Calculated properties

manganese at the Σ5 (210)[001] symmetric tilt grain boundary in bcc molybdenum (most favorable segregation site, 1 solute per 0.89 nm²) was studied in r2SCAN meta-GGA, where its shortest Mn-Mo distance from the solute equals 2.48 Å, its Bader charge of the Mn solute equals -0.06 e, its Hirshfeld magnetic moment of the Mn solute equals 2.58 μB and its Voronoi volume of the Mn solute equals 14.6 Å³.